Simulation summary

Ag6 In1 Li12 [R-3] was studied in DFT (r2SCAN), where its density equals 4.44 g/cm³, its energy above competing phases equals 16 meV/atom, its cohesive energy equals 2.20 eV/atom and its states at Fermi level equals 0.32 per eV per atom. SrAl2Si2O8 [P-3c1] was studied in DFT (r2SCAN), where its density equals 3.04 g/cm³, its energy above competing phases equals 8 meV/atom and its cohesive energy equals 6.42 eV/atom. Experiment gives SrAl2Si2O8 (phase not stated) a density of 3.12 g/cm³. Within DFT (r2SCAN), As1 Ba1 K1 O4 [Pnma] is found to have a density of 4.43 g/cm³, an energy above competing phases of -21 meV/atom and a cohesive energy of 4.72 eV/atom. Rh2 Te2 Y7 [Imm2] was studied in DFT (r2SCAN), where its density equals 6.04 g/cm³, its energy above competing phases equals -14 meV/atom, its cohesive energy equals 4.99 eV/atom and its states at Fermi level equals 0.66 per eV per atom. Within DFT (r2SCAN), Co1 Fe3 Hf2 [P63/mmc] is found to have a density of 11.22 g/cm³, an energy above competing phases of 28 meV/atom, a cohesive energy of 5.50 eV/atom and a states at Fermi level of 0.59 per eV per atom. Ba3 O7 Ti2 [I4/mmm] was studied in r²SCAN+rVV10, where its density equals 6.08 g/cm³, its energy above competing phases equals -1 meV/atom and its cohesive energy equals 6.45 eV/atom. Cu4 Si4 Zr3 [Immm] was studied in DFT (r2SCAN), where its density equals 6.51 g/cm³, its energy above competing phases equals -7 meV/atom, its cohesive energy equals 5.28 eV/atom and its states at Fermi level equals 0.43 per eV per atom. C1 Hf3 Sb1 [Cmcm] was studied in DFT (r2SCAN), where its density equals 12.36 g/cm³, its energy above competing phases equals -30 meV/atom, its cohesive energy equals 6.64 eV/atom and its states at Fermi level equals 0.40 per eV per atom.